{"formula": "monoclinic YScIn2N4", "sg": "P2/m, #10", "xc": "r2SCAN", "cell parameter a [Å]": 5.647, "lattice parameter b [Å]": 3.346, "cell parameter along the c axis [Å]": 5.793, "ρ [g/cm^3]": 6.770, "mean nearest-neighbor separation [Å]": 2.320, "β (conventional cell) [°]": 110.0}
{"formula": "tetragonal SrZnGeS4", "sg": "I-4, #82", "xc": "LDA", "formation enthalpy [eV/atom]": -1.12}
{"formula": "CdHgS2", "sg": "R3m", "case": "on the lattice of CdHgSe2", "xc": "r2SCAN", "computed band-gap energy [eV]": 0.29}
{"formula": "HfGeO4", "sg": "I41/amd", "xc": "r2SCANh", "computed direct band gap [eV]": 5.923}
{"formula": "KLaTl2I6", "sg": "R3", "xc": "PBEsol", "lowest zone-center optical phonon frequency (negative if imaginary) [cm-1]": 21.05, "orientationally averaged electronic relative permittivity ε_r,∞": 4.225, "polarization-averaged long-wavelength refractive index": 2.055}
{"formula": "tetragonal Hf2PdCu2", "sg": "I4/mmm, #139", "xc": "PBEsol", "remark": "without LO-TO splitting", "top zone-centre optical mode [cm-1]": 184}
{"formula": "cubic AuPbBi", "sg": "F-43m, #216", "xc": "SCAN", "average DOS within approximately ±0.2 eV of the Fermi level [states/eV per atom]": 0.355, "average Fermi velocity [10⁵ m/s]": 8.034}
{"formula": "B31 nickel monosilicide", "case": "uniaxial strain ∥ [100]: +2%", "xc": "HSE12", "computed band-gap energy [eV]": 0.00, "experimental value": "unstrained NiSi (Pnma): band gap 0 eV (metallic, no gap)"}